Mg₃NbIr₄ in P4/mmm, point defect Sn_Mg (site 3 of 3), 1/12 substitution | DFT-r2SCAN | mean density of states in a window of roughly ±0.4 eV centred on EF 0.176 states/eV per atom